formula & space group & functional & remark & result \\
\hline
Sc-Co-Pt compound Sc$_4$CoPt & C2/c & r²SCAN & - & scandium 3d density of states at the Fermi energy per eV per scandium atom 0.86; cobalt 3d density of states at the Fermi energy per eV per cobalt atom 0.31; platinum 5d density of states at the Fermi energy per eV per platinum atom 0.13 \\
Cs2CeGdS4 & P-3m1 & HSE06 & - & calculated minimum vertical gap between the valence and conduction bands 2.76 eV \\
Sn$_4$(PO$_4$)$_3$ & R3c & r²SCAN & - & log-log slope of magnetic moment versus volume 0.05; bulk modulus 12.3 GPa \\
C$_{12}$H$_{12}$CdI$_2$N$_6$ & P-1 & r2SCAN+rVV10 & - & density of states effective mass of holes 3.0 m0; effective density of states in the valence band at room temperature 1.3e+20 cm⁻³; energy separation between the two highest valence bands 0.37 eV \\
Eu-Ga compound Eu$_3$Ga$_8$ & Immm & r²SCAN & - & interband imaginary permittivity ε″ at 3 eV 15; interband imaginary permittivity ε″ at 5 eV 7.3 \\
Ti-Ni-Pt compound Ti$_3$Ni$_3$Pt$_2$ & Pmmm & r²SCAN & - & interband imaginary permittivity ε″ at 3 eV 21; interband imaginary permittivity ε″ at 5 eV 9.1 \\
Zr3AgGa3 & C2/m & r²SCAN & metallic, and in good metals electrons carry most of the heat & K/μ 1.82; longitudinal elastic wave velocity (v$_l$) 5.36 km/s; shear sound velocity 3.02 km/s; Debye velocity 3.36 km/s; T$_D$ 375 K; κ$_{min}$ 0.89 W m⁻¹ K⁻¹ \\
V-Cr-Ga compound V$_4$Cr$_2$Ga & R-3m & r²SCAN & - & unscreened Drude plasma frequency ħω_p 1.96 eV; lowest principal unscreened plasma frequency 1.77 eV; lowest bulk plasmon energy 16.48 eV; solar absorptance of an opaque sample 43 %; daylight transmittance of a 10 nm film 15 %; width of the photon-energy range with hyperbolic dispersion 0.00 eV \\